Calculated properties

Q: What does r2SCAN give for a two-dimensional (2D) nanosheet of orthorhombic GeSb₂Te₄ (space group Pbam) (2-layer slab)?
A: The valence band maximum below the vacuum level is 4.35 eV.

Task: estimate the HSE06 result for monoclinic InGaTe₃ (001) (space group P2₁/c) (film thickness 16.6 Å).
Answer: valence band maximum below the vacuum level 5.57 eV

Q: What does HSE06 give for monoclinic Rb₄Au₂O (010) (space group C2/m) (film thickness 10.8 Å)?
A: The valence band maximum below the vacuum level is 3.29 eV.

Task: estimate the HSE06+D3(BJ) result for a sheet of Ge3AsP2 (space group C2/m) (1 layer).
Answer: valence band maximum below the vacuum level 6.00 eV

Task: estimate the HSE06 result for monoclinic Ge₃Se₂Te (010) (space group P2₁/m) (film thickness 8.1 Å).
Answer: valence band maximum below the vacuum level 4.94 eV

Q: What does LDA give for a two-dimensional (2D) nanosheet of orthorhombic LiSnBr₃ (space group Cmc2₁) (2-layer slab)?
A: The valence band maximum below the vacuum level is 6.64 eV.

Task: estimate the LDA result for monoclinic Cs₄PtO₄ (010) (space group C2/m) (film thickness 6.6 Å).
Answer: valence band maximum below the vacuum level 1.50 eV

Q: What does r2SCAN give for a two-dimensional (2D) nanosheet of monoclinic SrPb₂O₂Cl₂ (space group C2/m) (1 ML)?
A: The valence band maximum below the vacuum level is 6.38 eV.